Calculated properties

RPBE gives W self-diffusion along the Σ3 (112)[1-10] symmetric tilt grain boundary in bcc W (remark: the same calculation in r2SCAN missed its lab check) an E_vf of W of 2.86 eV and a W self-interstitial formation energy of 7.21 eV.